Relaxed structures from a DFT study of C on B's site next to a vacancy of B in BN (F-43m)

They can include metastable forms, forms that only their symmetry keeps from distorting, and reference structures, such as a clean host or a free molecule. Many lattices were held, and may come from another functional. Learned potentials proposed many of the starting structures, and made any amorphous part.

A supercell with the defect (106 B, 1 C and 108 N atoms, charge +1, net moment 3 μB), relaxed in HSE06:
215
Lattice="0 10.8294 0 -10.8294 0 0 0 0 10.8294" pbc="T T T"
B -3.608 0.001 0.001
B -0.005 0.001 0
B -9.027 1.809 0.02
B -1.806 1.806 0.001
B -7.219 3.615 0
B 0 3.609 0.004
B -9.026 5.412 0.002
B -5.413 5.415 0
B -1.806 5.415 0
B -7.211 7.215 0.003
B -3.614 7.224 0.002
B -5.433 9.027 0.007
B -1.807 9.025 -0.001
N -9.926 0.905 0.904
N -6.35 0.882 0.882
N -2.708 0.903 0.902
N -8.124 2.709 0.905
N -4.521 2.7 0.901
N -0.903 2.707 0.903
N -9.928 4.511 0.904
N -6.317 4.511 0.902
N -2.709 4.511 0.902
N -8.124 6.309 0.911
N -4.513 6.318 0.902
N -0.902 6.319 0.902
N -9.925 8.131 0.908
N -6.318 8.122 0.905
N -2.709 8.123 0.902
N -4.51 9.928 0.909
N -0.902 9.929 0.901
N -8.084 9.963 0.868
B -9.027 0.021 1.809
B -1.806 0.001 1.805
B -7.239 1.813 1.813
B -3.61 1.803 1.803
B -0.006 1.81 1.809
B -9.03 3.615 1.81
B -5.416 3.609 1.803
B -1.806 3.611 1.805
B -7.217 5.411 1.809
B -3.609 5.414 1.804
B -0.002 5.416 1.805
B -9.024 7.22 1.806
B -5.41 7.216 1.808
B -1.805 7.22 1.804
B -7.2 9.02 1.808
B -3.606 9.021 1.809
B -0.002 9.03 1.806
B -5.409 10.813 1.811
N -8.124 0.905 2.708
N -4.521 0.902 2.699
N -0.903 0.903 2.707
N -9.929 2.709 2.708
N -6.319 2.7 2.7
N -2.71 2.706 2.705
N -8.123 4.511 2.708
N -4.514 4.51 2.705
N -0.903 4.513 2.707
N -9.926 6.319 2.707
N -6.316 6.317 2.707
N -2.707 6.317 2.706
N -8.12 8.132 2.698
N -4.511 8.121 2.708
N -0.901 8.124 2.706
N -9.917 9.931 2.698
N -6.316 9.926 2.707
N -2.707 9.928 2.707
B -7.219 0 3.615
B 0 0.004 3.608
B -9.03 1.81 3.615
B -5.416 1.803 3.609
B -1.806 1.806 3.61
B -7.223 3.609 3.609
B -3.61 3.609 3.609
B -0.003 3.612 3.612
B -9.026 5.416 3.61
B -5.413 5.413 3.608
B -1.805 5.415 3.609
B -7.216 7.22 3.609
B -3.607 7.218 3.61
B 0 7.22 3.609
B -9.022 9.027 3.609
B -5.41 9.02 3.614
B -1.804 9.025 3.609
B -3.61 10.828 3.609
N -9.928 0.904 4.511
N -6.317 0.902 4.511
N -2.709 0.902 4.51
N -8.123 2.709 4.511
N -4.514 2.705 4.509
N -0.903 2.707 4.512
N -9.927 4.513 4.512
N -6.317 4.508 4.508
N -2.707 4.511 4.511
N -8.122 6.318 4.509
N -4.511 6.315 4.51
N -0.902 6.318 4.511
N -9.926 8.124 4.509
N -6.316 8.122 4.512
N -2.705 8.122 4.51
N -8.121 9.928 4.512
N -4.512 9.927 4.512
N -0.901 9.929 4.509
B -9.026 0.003 5.411
B -5.413 0.001 5.414
B -1.806 0.001 5.415
B -7.218 1.81 5.411
B -3.609 1.805 5.414
B -0.002 1.806 5.416
B -9.026 3.611 5.415
B -5.413 3.609 5.412
B -1.805 3.61 5.414
B -7.222 5.409 5.409
B -3.608 5.414 5.413
B -0.001 5.414 5.414
B -9.026 7.219 5.412
B -5.411 7.217 5.41
B -1.804 7.219 5.413
B -7.219 9.024 5.415
B -3.605 9.026 5.411
B -0.003 9.022 5.41
N -8.124 0.911 6.309
N -4.513 0.902 6.318
N -0.902 0.903 6.319
N -9.927 2.707 6.319
N -6.316 2.708 6.316
N -2.707 2.706 6.317
N -8.122 4.509 6.318
N -4.511 4.51 6.315
N -0.902 4.511 6.317
N -9.927 6.317 6.316
N -6.314 6.308 6.307
N -2.705 6.316 6.316
N -8.122 8.121 6.316
N -4.504 8.12 6.309
N -0.903 8.122 6.316
N -9.932 9.93 6.311
N -6.318 9.927 6.318
N -2.71 9.928 6.32
B -7.211 0.003 7.215
B -3.615 0.002 7.223
B -0.002 -0.001 7.22
B -9.024 1.807 7.219
B -5.41 1.809 7.216
B -1.805 1.805 7.22
B -7.216 3.609 7.22
B -3.607 3.61 7.217
B 0 3.609 7.22
B -9.026 5.412 7.218
B -5.411 5.411 7.216
B -1.804 5.414 7.218
B -7.232 7.214 7.214
B -3.605 7.218 7.217
B -0.002 7.217 7.217
B -9.025 9.011 7.216
B -5.414 9.033 7.217
B -1.807 9.024 7.22
N -6.224 8.026 8.026
N -8.204 10.014 8.036
N -9.924 0.909 8.13
N -6.318 0.905 8.122
N -2.709 0.902 8.123
N -8.12 2.699 8.132
N -4.511 2.709 8.121
N -0.901 2.706 8.124
N -9.926 4.509 8.124
N -6.316 4.512 8.122
N -2.705 4.511 8.122
N -8.122 6.317 8.121
N -4.504 6.309 8.12
N -0.903 6.317 8.122
N -9.925 8.121 8.121
N -2.711 8.124 8.124
N -4.529 9.928 8.135
N -0.902 9.927 8.123
B -5.433 0.008 9.027
B -1.807 0 9.025
B -7.2 1.808 9.02
B -3.605 1.809 9.02
B -0.002 1.806 9.029
B -9.022 3.609 9.027
B -5.41 3.615 9.02
B -1.804 3.609 9.024
B -7.219 5.416 9.024
B -3.605 5.412 9.026
B -0.004 5.411 9.022
B -9.025 7.216 9.011
B -5.414 7.217 9.033
B -1.807 7.22 9.024
B -3.617 9.027 9.027
B -0.003 9.021 9.02
B -9.024 10.812 9.029
N -4.51 0.909 9.928
N -0.902 0.902 9.928
N -9.917 2.698 9.931
N -6.316 2.708 9.926
N -2.707 2.707 9.927
N -8.121 4.512 9.928
N -4.512 4.512 9.927
N -0.901 4.51 9.928
N -9.933 6.311 9.93
N -6.318 6.318 9.927
N -2.71 6.32 9.928
N -4.529 8.135 9.928
N -0.902 8.123 9.926
N -9.923 9.926 9.925
N -2.711 9.928 9.927
N -8.084 0.868 9.962
N -8.205 8.035 10.014
N -6.312 10.019 10.019
B -5.409 1.812 10.812
B -3.61 3.609 10.827
B -0.002 7.22 10.828
B -9.025 9.03 10.811
C -7.208 10.825 10.824

A supercell with the defect (106 B, 1 C and 108 N atoms, charge +1, net moment 1 μB), relaxed in HSE06:
215
Lattice="0 10.8294 0 -10.8294 0 0 0 0 10.8294" pbc="T T T"
B -3.61 0.002 0.002
B -0.004 0.001 0.001
B -9.025 1.808 0.02
B -1.806 1.806 0.001
B -7.219 3.614 0
B 0 3.608 0.004
B -9.026 5.411 0.003
B -5.412 5.414 0.002
B -1.806 5.416 0.001
B -7.208 7.215 0.007
B -3.616 7.226 0.002
B -5.442 9.04 0.003
B -1.807 9.026 -0.001
N -9.925 0.905 0.904
N -6.35 0.886 0.885
N -2.707 0.903 0.903
N -8.124 2.709 0.905
N -4.52 2.701 0.902
N -0.902 2.707 0.903
N -9.928 4.511 0.904
N -6.317 4.511 0.902
N -2.709 4.512 0.902
N -8.124 6.309 0.911
N -4.513 6.319 0.902
N -0.902 6.32 0.902
N -9.924 8.13 0.908
N -6.318 8.123 0.905
N -2.709 8.124 0.901
N -4.51 9.928 0.91
N -0.902 9.929 0.901
N -8.084 9.962 0.869
B -9.025 0.02 1.808
B -1.806 0.002 1.805
B -7.236 1.813 1.812
B -3.61 1.804 1.804
B -0.005 1.81 1.809
B -9.029 3.614 1.81
B -5.415 3.609 1.804
B -1.806 3.611 1.805
B -7.217 5.411 1.81
B -3.609 5.415 1.804
B -0.002 5.416 1.805
B -9.024 7.22 1.808
B -5.411 7.218 1.807
B -1.806 7.221 1.804
B -7.2 9.021 1.808
B -3.607 9.024 1.807
B -0.002 9.031 1.806
B -5.409 10.815 1.81
N -8.124 0.906 2.709
N -4.52 0.902 2.701
N -0.902 0.904 2.707
N -9.929 2.709 2.709
N -6.319 2.701 2.701
N -2.709 2.706 2.706
N -8.123 4.511 2.708
N -4.513 4.51 2.705
N -0.903 4.513 2.707
N -9.927 6.319 2.707
N -6.316 6.317 2.707
N -2.707 6.318 2.706
N -8.12 8.132 2.699
N -4.511 8.122 2.708
N -0.901 8.125 2.705
N -9.917 9.931 2.698
N -6.315 9.926 2.708
N -2.706 9.928 2.708
B -7.219 0.001 3.614
B -3.609 -0.001 3.609
B 0 0.004 3.608
B -9.029 1.81 3.614
B -5.415 1.804 3.609
B -1.806 1.806 3.61
B -7.222 3.609 3.608
B -3.61 3.609 3.609
B -0.003 3.612 3.611
B -9.026 5.415 3.61
B -5.413 5.412 3.608
B -1.805 5.415 3.609
B -7.217 7.22 3.608
B -3.607 7.219 3.609
B -0.001 7.22 3.608
B -9.023 9.027 3.608
B -5.41 9.021 3.613
B -1.804 9.026 3.608
N -9.928 0.904 4.511
N -6.317 0.902 4.511
N -2.709 0.902 4.511
N -8.123 2.708 4.511
N -4.513 2.705 4.51
N -0.903 2.707 4.513
N -9.928 4.512 4.512
N -6.317 4.508 4.508
N -2.707 4.511 4.511
N -8.123 6.318 4.509
N -4.51 6.315 4.509
N -0.902 6.318 4.511
N -9.926 8.124 4.509
N -6.316 8.122 4.512
N -2.705 8.122 4.51
N -8.121 9.928 4.512
N -4.512 9.928 4.512
N -0.901 9.929 4.51
B -9.026 0.003 5.41
B -5.412 0.002 5.414
B -1.806 0.001 5.415
B -7.217 1.81 5.411
B -3.609 1.805 5.414
B -0.002 1.806 5.416
B -9.026 3.61 5.414
B -5.413 3.608 5.412
B -1.805 3.609 5.415
B -7.222 5.407 5.407
B -3.608 5.413 5.413
B -0.002 5.414 5.413
B -9.027 7.217 5.41
B -5.411 7.216 5.408
B -1.804 7.219 5.413
B -7.219 9.024 5.414
B -3.604 9.028 5.411
B -0.004 9.022 5.41
N -8.124 0.911 6.309
N -4.513 0.902 6.318
N -0.902 0.903 6.319
N -9.927 2.707 6.319
N -6.316 2.708 6.317
N -2.707 2.706 6.317
N -8.123 4.509 6.317
N -4.51 4.51 6.315
N -0.902 4.511 6.317
N -9.927 6.316 6.316
N -6.313 6.304 6.304
N -2.705 6.316 6.315
N -8.122 8.12 6.315
N -4.504 8.119 6.308
N -0.903 8.122 6.316
N -9.932 9.93 6.31
N -6.318 9.927 6.318
N -2.71 9.928 6.32
B -7.208 0.007 7.214
B -3.616 0.002 7.226
B -0.003 -0.001 7.22
B -9.024 1.808 7.219
B -5.411 1.808 7.218
B -1.806 1.804 7.221
B -7.217 3.608 7.22
B -3.607 3.609 7.218
B -0.001 3.609 7.22
B -9.027 5.41 7.217
B -5.411 5.408 7.215
B -1.804 5.413 7.218
B -7.235 7.206 7.205
B -3.603 7.218 7.217
B -0.003 7.217 7.216
B -9.027 9.009 7.214
B -5.411 9.037 7.214
B -1.807 9.024 7.22
N -6.215 8.007 8.007
N -8.21 10.019 8.028
N -9.924 0.909 8.13
N -6.318 0.905 8.123
N -2.709 0.902 8.124
N -8.12 2.699 8.131
N -4.511 2.709 8.121
N -0.901 2.706 8.124
N -9.926 4.509 8.123
N -6.316 4.512 8.122
N -2.705 4.511 8.122
N -8.122 6.316 8.12
N -4.504 6.308 8.118
N -0.903 6.317 8.122
N -9.925 8.121 8.121
N -2.711 8.124 8.123
N -4.532 9.926 8.136
N -0.902 9.927 8.123
B -5.442 0.003 9.04
B -1.807 -0.001 9.025
B -7.2 1.808 9.021
B -3.607 1.808 9.023
B -0.002 1.806 9.03
B -9.023 3.609 9.027
B -5.41 3.614 9.021
B -1.804 3.609 9.025
B -7.219 5.414 9.024
B -3.604 5.411 9.027
B -0.004 5.41 9.021
B -9.027 7.214 9.009
B -5.411 7.215 9.037
B -1.807 7.22 9.024
B -3.619 9.027 9.027
B -0.002 9.021 9.021
B -9.022 10.815 9.033
N -4.51 0.911 9.928
N -0.902 0.902 9.929
N -9.917 2.698 9.931
N -6.315 2.708 9.926
N -2.706 2.708 9.928
N -8.121 4.512 9.928
N -4.512 4.512 9.927
N -0.901 4.51 9.928
N -9.932 6.311 9.93
N -6.318 6.319 9.927
N -2.71 6.321 9.928
N -4.532 8.136 9.926
N -0.902 8.123 9.926
N -9.922 9.926 9.925
N -2.711 9.928 9.927
N -8.084 0.869 9.962
N -8.21 8.028 10.019
N -6.327 10.013 10.013
B -5.408 1.81 10.814
B -3.609 3.609 10.828
B -0.003 7.221 10.828
B -9.023 9.033 10.815
C -7.197 10.821 10.821
